Computed values

## L11 PtCu (R-3m, #166), uniaxial strain ∥ [0001]: +1.5%
DFT-PBEsol results
average transverse strain: -0.389 %

## ordered AlP<sub>0.5</sub>Sb<sub>0.5</sub> (P-4m2, #115), uniaxial strain ∥ [110]: +2.4%
DFT-PBEsol results
average transverse strain: -0.784 %